DFT results

* CsSmMgTe<sub>3</sub> (Cmcm): r²SCAN+rVV10 shifted to the HSE06 gap (remark: 4f levels left out) calculated E<sub>onset</sub> − E<sub>g</sub> 0.14 eV, photon energy hν at the 10 per micron onset of direct absorption 2.88 eV, direct-transition absorption coefficient α(589 nm) 0.00 per μm, ideal solar cell efficiency for a 0.5 μm thick absorber with direct absorption only 12.8 %
* Mo<sub>3</sub>Te<sub>4</sub>Se<sub>2</sub> (P-6m2): r²SCAN+rVV10 shifted to the HSE06 gap calculated E<sub>onset</sub> − E<sub>g</sub> 0.75 eV, photon energy hν at the 10 per micron onset of direct absorption 1.65 eV, direct-transition absorption coefficient α(589 nm) 25 per μm, ideal solar cell efficiency for a 0.5 μm thick absorber with direct absorption only 11.4 %